Simulation summary

r²SCAN+rVV10 predicts that CeKSe4 (P4/nbm, tetragonal) has a largest on-site spin moment (sphere-integrated) of 0.95 μ_B.
r2SCAN predicts that ordered Hg0.5Cd0.5S2C2N2 (I-4, tetragonal) has a valence-band separation Ev1 − Ev2 of 0.02 eV.
r2SCAN predicts that FLa6N5 (C2/m, monoclinic) has a mean Bader charge on lanthanum atoms of 1.69 e, a mean Bader charge on nitrogen atoms of -1.85 e and a mean Bader charge on fluorine atoms of -0.89 e.
r²SCAN+U predicts that Rb2Y2NpO6 (C2/m) has a net spin moment of 0.00 μ_B/atom.